Y₃Cu₂O₆ (space group I4/mmm, No. 139) by DFT (r2SCAN) -> net moment 0.00 μB per atom
PbTa2O6 (space group P4/mmm) by DFT (r2SCAN) -> net moment 0.00 μB per atom
Hf₃Mo (space group Fm3̄m, No. 225) by DFT (r2SCAN) -> net moment 0.24 μB per atom
TlTe (space group R3m) by r2SCAN+rVV10 -> net moment 0.00 μB per atom
Li₄Mn₂As₃ (space group Imm2, No. 44) by DFT (r2SCAN) -> net moment 1.00 μB per atom
HfZrFe4 (space group F-43m) by DFT (r2SCAN) -> net moment 1.21 μB per atom
Na3PO4 (space group Pmn21) by DFT (PBEsol) -> net moment 0.00 μB per atom
KBa₃Hf₂Nb₂O₁₂ (space group P4̄m2, No. 115) by DFT (r2SCAN) -> net moment 0.00 μB per atom
BeSi₆C₆ (space group P3̄m1, No. 164) by hybrid DFT (HSE06) -> net moment 0.00 μB per atom
Zn₂Ga₃ (space group I4/mmm, No. 139) by vdW-DF-cx -> net moment 0.00 μB per atom
Ca₃LaSi₄ (space group Pmm2, No. 25) by DFT (r2SCAN) -> net moment 0.04 μB per atom
BaC7 (space group Cmmm) by DFT (r2SCAN) -> net moment 0.00 μB per atom